Calculations on interstitial hydrogen in amorphous InGaZnO4 quenched at 270 K/ps (charge -1, as a hydroxyl whose O is bonded to Zn at 1.94 Å, Zn at 2.03 Å, In at 2.49 Å, with the next O 2.06 Å from H) with DFT (r2SCAN) (remark: a learned potential made the glass; this method's wavenumbers just missed their lab check) yield an O-H stretching vibration wavenumber without anharmonic correction of 3498 cm⁻¹, a d_O-H of 0.979 Å and a Bader atomic charge of H of 0.60 e.